DFT results

Calculations on PtGa26As27 (F-43m) with r2SCAN yield a volume of 22.7 A^3/atom.

With r2SCAN, we obtain for the yttrium magnesium oxide YMg₂O₃ (Immm) a bulk modulus B of 143 GPa.

Calculations on the (111̄) surface plane of monoclinic disilver carbonate with r2SCAN yield a surface energy σ of 0.33 J/m^2.

With RPBE, we obtain for the (201) surface of Ag2Au5 (C2/c) an E_ads(H) from RPBE of 0.268 eV, an E_ads of CO (RPBE) of -0.06 eV and a RPBE adsorption energy difference ΔE_H − ΔE_CO of 0.32 eV.